Compound, Symmetry, System, experiment, Method, Remark, Result
orthorhombic Os2TlO2Br4, Cmmm, -, -, r2SCAN+rVV10, -, heat of formation -0.49 eV per atom
trigonal V2Al2PtTe7, P-3m1, -, -, r2SCAN+rVV10, -, shear modulus G 19 GPa; Young's modulus 48 GPa
HfCr6Ge5As, Pm, -, -, r²SCAN, -, bulk modulus K 87 GPa
tetragonal Cd2BiBF4, I-42d, -, -, HSE06, -, atomic volume 26.2 Å^3/atom
monoclinic vanadium monoxide, C2/m, -, "VO (face-centred cubic, Fm-3m): formation enthalpy -431.8 kJ/mol, or -2.238 eV/atom (298 K)", the RPA on formation and cohesion (on r2SCAN's orbitals), from bcc V and O2 molecules, random-phase-approximation (RPA) formation energy -2.00 eV per atom
SrHfS3, R-3, -, -, r²SCAN, -, shear modulus G 23 GPa; Young's modulus 61 GPa
monoclinic Y2Ca2LiAsS4, C2/m, -, -, r2SCAN+rVV10, -, heat of formation -2.15 eV per atom
rhombohedral InZn2SbO6, R3, -, -, HSE06, -, calculated band gap 3.12 eV
orthorhombic zinc monoantimonide, Pbca, (010) facet, -, r²SCAN, -, E_surf 0.42 J m⁻²
tetragonal CoMgGe, P4/nmm, -, -, r²SCAN, the magnetic order is undecided, largest local moment 0.36 μ_B; magnetization 0.00 T; magnitude of the spin polarization at the Fermi level 0.00 %; energy change from FM to the most stable non-FM ordering -1 meV per magnetic atom
L12 Pt3Co, -, (221) facet, -, r²SCAN, -, E_vac − EF 5.07 eV
orthorhombic potassium ferrate(VI), Pnma, -, -, HSE06, -, calculated band gap 3.62 eV
orthorhombic Ta3AcLa2O12, Cmc21, -, -, r²SCAN, -, heat of formation -3.52 eV per atom
BeGeN2, I-42d, carriers: holes, -, "PBEsol, with HSE06's band energies", -, "hole mobility along the highest-mobility axis (full matrix elements) 140 cm²/Vs; hole mobility perpendicular to the c axis in a tetragonal, trigonal or hexagonal crystal 140 cm²/Vs; c-axis hole mobility (tetragonal, trigonal or hexagonal crystal) 120 cm²/Vs; p-type weighted mobility μp(md*/m0)^(3/2) 310 cm²/Vs; hole momentum relaxation time 65 fs; magnitude of the thermoelectric power α for hole doping of 10¹⁸ cm⁻³ within that model 540 uV/K"
tetragonal TaAuCu2Te4, P-42m, -, -, r2SCAN+rVV10, -, volumetric mass density 7.81 g/cm³; energy relative to competing phases -5 meV atom⁻¹; crystal binding energy relative to isolated atoms 4.07 eV per atom
orthorhombic TlAg6Se, Cmcm, -, -, r2SCAN+rVV10, -, volumetric mass density 9.75 g/cm³; crystal binding energy relative to isolated atoms 3.10 eV per atom; DOS at EF 0.207 per eV per atom
2H-silicon carbide, -, (10-10) facet, SiC (phase not stated): ionisation energy 6.5 eV (approximate value), r2SCAN+rVV10, -, E_vac − E_VBM 5.80 eV
monoclinic Si2TeS3, C2, -, -, r²SCAN, -, shear modulus G 18 GPa; Young's modulus 44 GPa
triclinic CrAl3Ca4SiBO14, P1, -, -, r2SCAN+U, -, frequency of the lowest-lying optic mode at the zone centre 64 1/cm
orthorhombic Ir2Rh3Sr2B4, Fmmm, -, -, r²SCAN, -, heat of formation -0.66 eV per atom
orthorhombic Rb20Ge5O4, I222, "wavelength: 633, thickness: 10", -, "PBEsol, for the best-conducting or the mean polarisation", -, energy of the first plasmon for the polarisation of highest conductivity or averaged over polarisations 1.70 eV
Ti2MnCo3Sb3, Imm2, -, -, r²SCAN, the magnetic order is undecided, largest local moment 3.73 μ_B; magnetization 0.23 T; magnitude of the spin polarization at the Fermi level 100 %; energy change from FM to the most stable non-FM ordering 3 meV per magnetic atom
tetragonal Ti4AlN5, I4/mmm, -, -, r²SCAN, -, bulk modulus K 289 GPa
tetragonal HgNa2GeS4, I-42m, -, -, r²SCAN, -, electron effective mass for density of states calculations 0.25 m_0; hole density-of-states effective mass 3.67 m_0; minimum energy separation to the next conduction band for states near the CBM 1.89 eV; effective electron mass mn* in the direction of lowest mass 0.22 m_0; electron effective mass in the heaviest direction 0.34 m_0; energy separation between the CBM and the opposite-spin conduction band edge 0.00 eV